[PET-MAD-S 1.6 (machine-learned potential)] TlAuSe [Cmcm]: ΔE_f = -0.3 eV atom⁻¹
[PET-OMAD-S (machine-learned potential)] LaIrPdSb2 [P4/nmm], -1.5% uniaxial strain along [001]: atomic volume = 22 Å^3/atom
[rVV10] MnBr2 [C2/m]: directional harmonic mean hole mass ⟨1/m_h*⟩⁻¹ = 0.965 m_0, largest atomic spin magnetic moment = 4.487 μ_B [lab value: MnBr2 (trigonal, P-3m1): ordered moment = 5 μB (for Mn, 1.35 K)]
[r2SCAN meta-GGA] Ti3VAl2N2 [P-6m2]: volumetric mass density = 4.526 g/cm^3, mean NN distance = 2.234 Å, cell parameter a = 2.945 Å, c-axis lattice parameter = 27.01 Å
[SCAN] Rb2SnH5F [I4mm]: CBM effective mass = 0.52 m_0
[GGA-PBEsol] YLuCu2Te4 [P2/m]: atomic volume = 26 Å^3/atom
[WC] IrGa [R-3m] (remark: doubtful: it includes the strain energy of another functional's geometry): E − E(Pnma) = 17.13 meV/atom
[HSE06 hybrid DFT] Hf2In2C [R-3m], biaxially strained by +3% in the (0001) plane, cell otherwise fixed: calculated electronic band gap = 0.0 eV
[GGA-PBEsol] PdPt2Sb2 [R-3m], -1% strain applied along the [11-20] axis: atomic volume = 19 Å^3/atom
[TM] Sc5RhAg4 [P4/mmm]: DOS within ~0.2 eV of E_F = 0.830 states/eV per atom
[GGA-PBEsol] Sr2IrO4 [P4/mmm], -3% biaxial strain in the (100) plane: magnetic moment = 0.0 μ_B/atom [lab value: unstrained Sr2IrO4 (I41/acd): saturation moment per atom = 0.02 μB (weak ferromagnetic moment from spin canting, approximate)]
[GGA-PBEsol] TlHgSbBr6 [P312]: atomic volume = 35 Å^3/atom